Simulation summary

crystal, system, theory, remark, electron affinity [eV]
ordered Mg0.5Cd0.5Cl2, "2D slab, +2% uniaxial strain in its plane, at right angles to a shortest lattice vector", PBE+D3(BJ), -, 3.5
BiSb3S6, 2D slab, LDA, doubtful, 4.2
Mg2SnSe6S, 2D slab, PBE, doubtful, 4.5
HfSSe, 2D slab, vdW-DF2, -, 5.3
HfSe2 (hafnium selenide), "2D slab, on the lattice of HfS2", PBEsol, -, 5.1
SnPtS2Se2, 2D slab, rSCAN, -, 4.9
GeSSe, 2D slab, RPBE, doubtful, 5.4
SnTe2 (tin telluride), 2D slab, r²SCAN, -, 5.4
ordered Sn0.5Ge0.5Se0.25Te0.75, "2D slab, -0.8% biaxial strain in its plane", r2SCAN+rVV10, doubtful, 3.6
GeSe, "sheet, +1.5% biaxial strain in its plane", LDA, -, 3.7
ZrSSe, "2D slab, +1.5% biaxial strain in its plane", r²SCAN, doubtful, 5.0
HfO2 (hafnium oxide), 2D slab, PBEsol, -, 3.1